Simulation summary

HSE predicts that a Mg-for-Cu substitution (Mg_Cu) in θ-Al₂Cu (with 25% magnesium) has a density of states within about 0.4 eV of the Fermi energy of 0.266 states/eV per atom. GAM gives the orthorhombic K₂LiGaAs₂ (110) surface in Cmce (4.8 Å thick film) a VBM depth below vacuum of 2.93 eV. HISS predicts that a sheet of BaBi2O4 in R-3m (2 layers) has a theoretical direct gap Eg,dir of 4.181 eV and a directional harmonic mean hole mass ⟨1/mh*⟩⁻¹ of 0.635 m0. rev-vdW-DF2 predicts that monoclinic SiGeS₂ in C2 has an atomic volume of 25.0 Å³ per atom.